[AM05] Sc2CoAlO6 [R3]: theoretical direct band gap = 0.991 eV